Calculated properties

At the RPBE at r²SCAN's lattice level, a Ge–N defect pair ($\mathrm{Ge_{Y}}$–$\mathrm{N_{O}}$) in bixbyite Y$_{2}$O$_{3}$ (q = -2, point group C1) shows a bond length r(N–Ge) in the defect centre of 1.882 Å.
At the BEEF-vdW on rev-vdW-DF2 geometries level, an ordered monolayer of the phosphonic acid C18H39O3P (R-PO(OH)2 → RPO3* + H2, R = octadecyl) on bare Au(111) surface (remark: this kind of calculation missed its lab check; without the herringbone reconstruction) shows an energetically most favorable coverage on a per-molecule basis (out of 3.43, 3.92 and 4.58) of 3.43 molecules/nm².
At the optB86b-vdW level, monolayer SnSSe on monolayer HfSe$_{2}$, Se-Sn-S from the bottom, in AbC AbC stacking (stacking order: bottom → top, anions: uppercase, in-plane lattices: strained to match) (remark: not checked against measurements; sensitive to the choice of valence shells) shows a vertical distance between the nearest atomic planes of adjacent layers of 3.040 Å.
At the r²SCAN on HSE06 geometries level, a Ba–C defect pair ($\mathrm{Ba_{Hf}}$–$\mathrm{C_{O}}$) in monoclinic HfO$_{2}$ (P2$_{1}$/c, #14) (charge +1, spin 1/2, on the O site with 3 Hf at a mean 2.08 Å, about C1 symmetry, nucleus: Ba with 8 O at 2.37 to 3.33 Å, part of the defect, 3.08 Å from the atom with the most spin) (remark: this charge is never the stable one) shows a ¹³⁷Ba nuclear quadrupole coupling constant of 180 MHz and a spin density integrated over the atom's Voronoi cell of 0.009 electrons.
At the transition-state theory on PBEsol level, a single Co adatom on two layers of pseudomorphic Co on Rh(111) (remark: not checked against measurements; a lower route may have been missed; it's partly embedded in the top layer; the added element's arrangement is assumed; the prefactor is assumed, and may be tenfold off) shows an atomic exchange rate per path, adatom with surface atom, at 25 °C of 160000 s⁻¹, an atomic exchange rate per path, adatom with surface atom, at 100 °C of 5.4e+06 s⁻¹, an atomic exchange rate per path, adatom with surface atom, at 250 °C of 3e+08 s⁻¹ and an atomic exchange rate per path, adatom with surface atom, at 400 °C of 2.8e+09 s⁻¹.
At the r2SCAN level, a Zn atom (bonded to 4 O; 2.34 Å from the defect) at an O vacancy with one H 3.7 Å away (charge -1; as H on metal; the missing O was bonded to 1 In and 2 Zn; the metals nearest to the vacant site are Zn at 1.7 Å, In at 1.8 Å, Zn at 1.8 Å, Zn at 3.0 Å and In at 3.4 Å) in amorphous In-Zn oxide (In:Zn = 2:1) (remark: such values missed their lab check; a learned potential made the glass; it may ionize in a larger cell; metals trap two of the electrons, and in HSE06 such forms are almost never as stable as charge +1) shows a zinc-67 quadrupolar coupling C_Q of -28.4 MHz and a quadrupole asymmetry parameter η of 0.69.
According to rev-vdW-DF2, HF adsorbed on Ru(0001) precovered with 11.8 F per nm² (1.02 nm² cell) (remark: this method missed its lab check on clean surfaces; an adsorbed state may be short-lived) has an adsorption energy (negative values indicate binding) of -0.66 eV.
At the r2SCAN level, a Zn atom (bonded to 4 O; 2.45 Å from the defect) at interstitial H (charge -1; as a hydroxyl; nearest metals Zn at 2.4 Å, Ga at 2.4 Å, Zn at 2.4 Å, Zn at 2.6 Å and Ga at 3.2 Å) in amorphous Ga-Zn oxide (Ga:Zn = 1:1) (remark: such values missed their lab check; a learned potential made the glass; metals trap two of the electrons; includes a lasting rearrangement of the glass) shows a zinc-67 quadrupolar coupling C_Q of -22.4 MHz and a quadrupole asymmetry parameter η of 0.70.
At the HSE06 level, a C–Ga defect pair ($\mathrm{C_{Al}}$–$\mathrm{Ga_{Al}}$) in alpha-Al$_{2}$O$_{3}$ (charge 0, spin 1/2, about C1 symmetry, nucleus: O with 1 C at 1.39 Å and 3 Al at 1.96 to 2.17 Å, 1.39 Å from the atom with the most spin) (remark: this charge is never the stable one) shows a p-projected spin magnetization within the atom's PAW sphere of 0.041 electrons.
At the HSE06 level, nitrogen substituting for oxygen near the interface of amorphous Al$_{2}$O$_{3}$ on amorphous In$_{3}$GaZn$_{2}$O$_{8}$ (2.4 Å into the amorphous In3GaZn2O8 from interface 1, at a site bonded to 2 Ga + 1 Zn, Fermi level at the VBM of amorphous In3GaZn2O8, against N2 molecules and O2 molecules) (remark: one site in one model; includes a wider rearrangement of the stack; not converged with the cell's size; its depth differs with its charge; not checked against measurements) shows a formation energy of the +5 charge state of -4.78 eV.
According to optB86b-vdW on r²SCAN geometries, Li migration by the interstitial mechanism in Zr (P63/mmc) (remark: not checked against measurements; activation energies built on it missed their lab check) has a migration barrier E$_{m}$ (∥ [001]) of 0.06 eV and a migration barrier in all three dimensions of 0.29 eV.
At the r²SCAN+rVV10 level, the band of the O-H stretch of hydrogen-bonded OH bonded to Si (one mode per cell) at the reacting site after the step O-H* + HfCl4 → O-HfCl3* + HCl on SiO$_{2}$(101) (α-cristobalite, 4.9 single silanols/nm²) (in-plane cell area of 1.6 nm²) (remark: such values missed their lab check in r2SCAN+rVV10; the product may have lower forms) shows a band position (harmonic approximation) of 3634 cm⁻¹ and a harmonic frequency with H replaced by D of 2647 cm⁻¹.
According to r²SCAN + T-matrix, Ta on Si's site in diamond cubic Si (Fd-3m) (neutral, 1 unpaired electron) (remark: not checked against measurements; leaves out scattering by the defect's spin or reorientation; rough, as its electronic state depends on the k-points; sensitive to a small gap between the defect's levels) has a lowest resonance frequency of phonon scattering from scattering phase shifts, sharp and broad resonances alike of 1.9 THz.
According to r²SCAN on HSE06 geometries, a substitutional Ir dopant ($\mathrm{Ir_{C}}$) in C (Fd$\bar{3}$m, #227) (charge 0, spin 1/2, about C3v symmetry, nucleus: Ir with 12 C at 1.84 to 2.58 Å, part of the defect and with the most spin) has a spin density integrated over the atom's Voronoi cell of 0.278 electrons.
At the optB88-vdW on rev-vdW-DF2 geometries level, an ordered monolayer of the thiol C6H6S (R-SH → RS* + ½ H2, R = phenyl) on bare Re(0001) surface (4.36 × 10¹⁴ molecules/cm², 2 per cell) (remark: this kind of calculation missed its lab check; such changes were mostly too negative; noisy by about 0.05 eV) shows an overlayer-induced change in work function ΔW of -1.65 eV.
According to r²SCAN on HSE06 geometries, Ti on the Al site ($\mathrm{Ti_{Al}}$) in 2H-AlN (charge 0, spin 1/2, about Cs symmetry, nucleus: N with 3 Al at 1.87 to 1.90 Å and 1 Ti at 1.96 Å, 1.96 Å from the atom with the most spin) has a ¹⁴N nuclear quadrupole coupling constant of -0.78 MHz and a spin density integrated over the atom's Voronoi cell of 0.000 electrons.
According to HSE06 ΔSCF on r²SCAN geometries, an O atom (neighbours Ga at 1.86 Å (which has 4 O), Ga at 1.87 Å (4 O), Ga at 1.92 Å (4 O); 2.36 Å from the defect) at an O vacancy (charge 0; the missing O was bonded to 3 Ga; nearest metals Ga at 1.6 Å, Ga at 1.8 Å, Ga at 2.1 Å, Ga at 3.1 Å and Ga at 3.3 Å) in amorphous Ga2O3 (remark: not checked against measurements; a learned potential made the glass) has an O 1s BE shift vs. mean O BE of the defect-free film of 0.06 eV.
According to HSE06-D3(BJ)//r²SCAN+rVV10, the etch step *GaCl + *O + HCl(g) → *GaCl-Cl + *O-H (HCl splitting its H-Cl bond; once the site has reacted with 1 HCl) on amorphous InGaZnO$_{4}$ with no adsorbates or capping groups (initial Ga coordination: O at 1.82, O at 1.85, O at 1.87, Cl at 2.14 Å, lateral cell area 1.16 nm²) (remark: one patch of a glass that a learned potential made) has a calculated initial thin-slab band gap including surface states of 2.87 eV, a vacuum-referenced highest occupied eigenvalue of the slab prior to the step of -8.23 eV and an E$_{LUMO}$ (slab, before reaction, vs. vacuum) of -5.36 eV.
According to B3LYP-D4/C-PCM, the second transition state in the aqueous cleavage of the Si-Ge bond of SiH2(GeH3)-GeH3 (a cluster model of SiGe) by HF2⁻ (no further explicit waters, etchant at 1 mol/L, associative path; at this point: Si-Ge breaks) has a Si–Ge(leaving group) distance of 2.835 Å and an imaginary frequency (absolute value) of 247 cm⁻¹.
According to r²SCAN+rVV10, one H2 molecule in amorphous In2O3 (at one cell's bottleneck, in a ring of 3 In and 3 O atoms, centred 1.81 Å from the nearest atom of the undisturbed glass, closest contact H to O 1.71 Å, at the transition state) (remark: a learned potential made the glass; for the intact gas, which may also react with the glass; the barrier is only a lower bound for its path) has a rigid-host harmonic ω$_{max}$ of the guest of 3530 cm⁻¹, a 2nd highest guest harmonic frequency in the frozen-host approximation of 1290 cm⁻¹, a 3rd highest harmonic vibrational wavenumber of the guest in the rigid glass of 1130 cm⁻¹, a harmonic wavenumber ν̃ of the 4th highest guest mode in a rigid glass matrix of 930 cm⁻¹ and a harmonic wavenumber ν̃ of the 5th highest guest mode in a rigid glass matrix of 870 cm⁻¹.
According to rev-vdW-DF2, the reaction Hf(cyclo[CCHCHCHCH])(NH)Cl* → Hf(cyclo[CCHCHCHCH])Cl* + NH* on Hf/N-terminated HfN(100) has a TS Hf···N distance (bond cleavage) of 3.09 Å, a ν$_{imag}$ of the transition state (magnitude, slab frozen) of 82 cm⁻¹, a net Bader charge of the adsorbate at the transition state of -1.40 e and a zero-point energy contribution to the forward activation barrier of -0.02 eV.
According to rev-vdW-DF2, atomic N on the Al/Ni-terminated NiAl(110) surface (the most weakly bound atom of an adsorbed layer of 5.7 N atoms/nm² (4 per cell), with the others left on the surface, most stable site) has a lowest of three vibrational eigenfrequencies with only the N atom free to move of 409 cm⁻¹, a N local vibrational mode (LVM) frequency, middle of three, host frozen of 501 cm⁻¹ and a frequency ν of the stiffest of the three localized N modes with the host held fixed of 665 cm⁻¹.
According to ωB97X-D3(BJ), the Ta(CH$_{3}$)$_{3}$Cl$_{2}$ + HCOOH → Ta(HCOO)(CH$_{3}$)$_{3}$Cl + HCl TS (protolysis, gas phase) (on the singlet potential energy surface) has a bond-breaking Ta···Cl distance of 2.90 Å, a Mayer bond order of the scissile tantalum–chlorine bond of 0.36, a bond-breaking H···O distance of 1.39 Å, a Mayer bond order of the scissile hydrogen–oxygen bond of 0.25, an incipient Ta–O bond distance of 2.06 Å and a Mayer bond order (MBO) of the Ta–O bond being formed of 0.69.
According to RPBE on rescaled r²SCAN geometries, an isolated [110] nanowire with a diameter of 0.62 nm, made of Al2 Sc1 (Fd$\bar{3}$m, #227) (periodic Al$_{6}$Sc$_{3}$ cell of 9 atoms, current parallel to the wire, at 300 K) (remark: not checked against measurements; functionals differ widely on its moments) has a ballistic conductance of 1.71 G₀, a ballistic conductance per unit cross-sectional area of 0.428 ×10¹⁵ S/m², a (G$_{bal}$/A)/(G$_{bal}$/A)_bulk of 0.802, a σ/σ$_{bulk}$ (same constant τ) of 0.508 and a percentage of ballistic conductance carried by majority-spin electrons of 17 %.
At the RPBE//r²SCAN+rVV10 level, the reaction SnH3* → SnH2* + H* (decomposition of an adsorbed fragment; the group's H moves to a surface Si atom that is three or more bonds from its site, and its Sn atom bonds to a surface Si atom that is two bonds from its site) at the two atoms of one dimer (Si-SnH3 and Si-H) on otherwise adsorbate-free Si$_{0.5}$Ge$_{0.5}$(001) 2×1 surface, epitaxially strained to Si (−2.0%) (A = 2.36 nm² per surface cell) (remark: r2SCAN+rVV10 missed its lab check on barriers; a state with two lone dangling bonds may have a lower, spin-polarized form; one random arrangement of the alloy) shows a forward activation energy of 0.45 eV and a reverse activation barrier E$_{a}$(rev) of 1.19 eV.
According to r²SCAN with semicore states, a Ga atom (bonded to 4 O at 1.79 to 1.91 Å) in amorphous oxide with a metal composition of In:Ga:Zn = 1:4:1 (pristine structure from quench run 5) (remark: such values missed their lab check; a learned potential made the glass) has a nuclear quadrupole coupling constant C_Q of ⁷¹Ga of -21.3 MHz.
At the HSE06 ΔSCF on r²SCAN geometries level, a Zn atom (neighbours O at 1.92, 2.00 and 2.09 Å; H at 1.67 Å; nearest metal Zn at 2.87 Å; 1.67 Å from the defect) at an O vacancy holding two H (charge +2; as one H on metal and a hydroxyl; the missing O was bonded to 4 Zn; nearest metals Zn at 1.9 Å, Zn at 1.9 Å, Zn at 2.3 Å, Zn at 2.9 Å and Zn at 3.1 Å) in a-GaZnO (Ga:Zn = 1:5) (remark: not checked against measurements; a learned potential made the glass; without the cell's charged background, about 0.2 eV higher per unit of positive charge) shows a Zn 2p BE shift vs. mean Zn BE of the defect-free film of 1.02 eV.
At the r²SCAN+rVV10 level, the band of the symmetric C-H stretch of CH3 bonded to Si (3 modes per cell) at the reacting site before the step SiMe3* → SiMe2* + Me* (earlier: SiMe3(NMe2) dissociates at its bond to NMe2) on clean Al(111) surface (in-plane cell area of 1.1 nm²) (remark: such values missed their lab check in r2SCAN+rVV10) shows a minimum harmonic wavenumber among the band's modes of 2984 cm⁻¹ and a highest harmonic frequency in the band of 3002 cm⁻¹.
According to ωB97M-V/C-PCM//B3LYP-D4, the aqueous-phase H$_{2}$O$_{2}$ oxidation of the Si-Si bond in a Si(OH)$_{3}$-Si(SiH$_{3}$)$_{2}$GeH$_{3}$ cluster representing SiGe (with 3 more explicit water molecules and 1 mol dm⁻³ etchant, oxidation in more than one step, not the most favourable route found) (remark: this method missed its lab check; probably too high, as this functional overestimates saddles with a long O-O bond) has a Gibbs free energy of activation ΔG‡ at 25 °C for the greatest climb from the reactants or any previously reached minimum of 106.8 kJ/mol.
At the optB86b-vdW level, a bilayer of WSSe (S-W-Se from the bottom) on WSSe (Se-W-S from the bottom) sliding from AbA BcB to AbA CaC stacking (under a vertical pressure of 1 GPa, sites lettered from the bottom, anions in capitals) (remark: not checked against measurements; sensitive to the choice of valence shells) shows a shear DW energy (FK model) of 1.152 eV/nm, a γ$_{DW}$ (tensile, Frenkel-Kontorova) of 1.813 eV/nm and a width of a tensile stacking boundary according to the Frenkel-Kontorova model of 5.53 nm.
According to DD-RSH-CAM, Pt on the In site ($\mathrm{Pt_{In}}$) in Al1 In1 P2 (P$\bar{4}$m2, #115) (remark: spin-orbit coupling matters here, and is left out; less sure for a partly filled d or f shell) has a (+/0) charge transition level above the VBM of 0.53 eV, a (+/0) charge transition level below the CBM of 1.84 eV, a (0/−) charge transition level above the VBM of 1.11 eV, a (0/−) charge transition level below the CBM of 1.26 eV, a (−/2−) charge transition level above the VBM of 1.74 eV and a (−/2−) charge transition level below the CBM of 0.64 eV.
According to r2SCAN, Si diffusion along the coincidence interface of Rh(111) with Al-terminated α-Al$_{2}$O$_{3}$(0001) (3:1 supercell match, relative rotation 30°, with the strain (-2.2% and -2.2%) applied to Al$_{2}$O$_{3}$) (remark: this method missed its lab check; an idealized interface; the cell's two interfaces act on each other across the thin layer) has an energy of substitutional Si relative to the lowest-energy Si configuration there of 0.00 eV, an energy of substitutional Si paired with an Rh-site vacancy, relative to the lowest-energy Si state there of 1.06 eV and an energy penalty for Si as an interstitial or interstitialcy relative to its most stable state there of 0.28 eV.